AlWO<sub>4</sub> (space group Cmmm) by GGA-PBEsol → v<sub>t</sub> (polycrystal) 4.329 km s⁻¹, θ<sub>D</sub>^el 666.4 K
GaNa<sub>4</sub>Cl<sub>5</sub> (space group C2/m) by GGA-PBEsol → v<sub>t</sub> (polycrystal) 2.311 km s⁻¹, θ<sub>D</sub>^el 270.0 K
Ta<sub>2</sub>YLuO<sub>8</sub> (space group P2) by HSE06 → v<sub>t</sub> (polycrystal) 2.820 km s⁻¹, θ<sub>D</sub>^el 406.2 K
Rb<sub>3</sub>CsTeHI (space group Imm2) by GGA-PBEsol → v<sub>t</sub> (polycrystal) 1.266 km s⁻¹, θ<sub>D</sub>^el 121.7 K
Ba2Sr3LaCa6 (space group I4mm) by GGA-PBEsol → v<sub>t</sub> (polycrystal) 1.657 km s⁻¹, θ<sub>D</sub>^el 154.2 K
ZnGaAlSO3 (space group P1) by GGA-PBEsol → v<sub>t</sub> (polycrystal) 3.059 km s⁻¹, θ<sub>D</sub>^el 421.7 K
Ga<sub>4</sub>AuAg<sub>5</sub>Ca<sub>2</sub> (space group Immm) by PET-MAD-S 1.6 (machine-learned potential) → v<sub>t</sub> (polycrystal) 2.140 km s⁻¹, θ<sub>D</sub>^el 264.8 K
Ge<sub>3</sub>Si<sub>7</sub> (space group R3m) by GGA-PBEsol → v<sub>t</sub> (polycrystal) 4.211 km s⁻¹, θ<sub>D</sub>^el 504.8 K
ordered MgS0.25Te0.25Se0.5 (space group Amm2, No. 38) by SevenNet-l3i5 (machine-learned potential) → v<sub>t</sub> (polycrystal) 2.430 km s⁻¹, θ<sub>D</sub>^el 267.6 K
Mg<sub>4</sub>Ca<sub>2</sub>Te<sub>3</sub>S<sub>3</sub> (space group C2/m) by PET-OMAD-S (machine-learned potential) → v<sub>t</sub> (polycrystal) 2.613 km s⁻¹, θ<sub>D</sub>^el 301.2 K
Sn<sub>5</sub>Ge<sub>4</sub>Si (space group Imm2) by GGA-PBEsol → v<sub>t</sub> (polycrystal) 2.283 km s⁻¹, θ<sub>D</sub>^el 248.8 K
Cd2Sc3InO8 (space group R-3m) by MACE-MPA-0+D3(BJ) (machine-learned potential) → v<sub>t</sub> (polycrystal) 3.009 km s⁻¹, θ<sub>D</sub>^el 424.2 K
Ag<sub>2</sub>BeI<sub>2</sub>Br<sub>2</sub> (space group Fmm2) by PET-OMAD-S (machine-learned potential) → v<sub>t</sub> (polycrystal) 1.093 km s⁻¹, θ<sub>D</sub>^el 116.9 K
MgMoO4 (space group Cmcm) by rVV10 → v<sub>t</sub> (polycrystal) 3.275 km s⁻¹, θ<sub>D</sub>^el 455.6 K
In<sub>5</sub>N<sub>2</sub>PSb<sub>2</sub> (space group Imm2) by MACE-MPA-0 (machine-learned potential) → v<sub>t</sub> (polycrystal) 1.838 km s⁻¹, θ<sub>D</sub>^el 211.8 K
FrPtClF5 (space group Cm) by GGA-PBEsol → v<sub>t</sub> (polycrystal) 0.758 km s⁻¹, θ<sub>D</sub>^el 91.84 K
Ti<sub>2</sub>HfO (space group Cmmm) by HSE06 → v<sub>t</sub> (polycrystal) 3.724 km s⁻¹, θ<sub>D</sub>^el 503.5 K
MgLiCuSnS4 (space group I-4) by MACE-MPA-0 (machine-learned potential) → v<sub>t</sub> (polycrystal) 2.479 km s⁻¹, θ<sub>D</sub>^el 296.0 K
SrCa2Cd3O6 (space group C2/m) by GGA-PBEsol → v<sub>t</sub> (polycrystal) 3.064 km s⁻¹, θ<sub>D</sub>^el 425.7 K
InTl<sub>2</sub>Sc<sub>3</sub>Te<sub>6</sub> (space group C2/m) by GGA-PBEsol → v<sub>t</sub> (polycrystal) 1.888 km s⁻¹, θ<sub>D</sub>^el 201.3 K
zircon-type VScO<sub>4</sub> by GGA-PBEsol → v<sub>t</sub> (polycrystal) 3.522 km s⁻¹, θ<sub>D</sub>^el 521.2 K
Ti<sub>3</sub>ZrTa<sub>4</sub>Si<sub>4</sub> (space group C2/m) by PET-OMat-S (machine-learned potential) → v<sub>t</sub> (polycrystal) 3.099 km s⁻¹, θ<sub>D</sub>^el 405.6 K
PtPd<sub>5</sub>Zr<sub>2</sub>Sc<sub>4</sub> (space group C2/m) by GGA-PBEsol → v<sub>t</sub> (polycrystal) 2.204 km s⁻¹, θ<sub>D</sub>^el 280.3 K
MoV<sub>2</sub>N<sub>3</sub> (space group R32) by PET-OMAD-S (machine-learned potential) → v<sub>t</sub> (polycrystal) 5.481 km s⁻¹, θ<sub>D</sub>^el 872.1 K